DFT results

PBE+D3(BJ) run on SnSSe [P6₃mc, #186] finished: E_f = -0.20 eV/atom
GGA-PBEsol run on PdCoFe₂ [P4/mmm, #123] finished: total density of states (TDOS) at EF = 0.961 states/eV per atom, spin polarization near EF = -65.94 %, maximum local spin moment = 2.742 Bohr magnetons
LAK run on orthorhombic copper germanium selenide finished: DOS near EF (about ±0.2 eV) = 0.105 states/eV per atom
LDA+U run on magnesium sulfate [Cmcm, #63] finished: average electron effective mass = 0.49 mₑ
MACE-MPA-0 (machine-learned potential) run on TaWS4, sheet, +0.75% uniaxial strain in its plane, at right angles to a shortest lattice vector finished: lowest zone-centre optic mode frequency (negative when imaginary) = 80.46 cm⁻¹
GGA-PBEsol run on Ru₃Re [P6₃/mmc, #194] finished: DOS near EF (about ±0.2 eV) = 0.689 states/eV per atom
GGA-PBE run on Sn₂CuAu [P3̄m1, #164] finished: volume per atom = 21.5 A^3/atom
WC run on Na2LiGa3S3Se3 [P31c] finished: average electron effective mass = 0.42 mₑ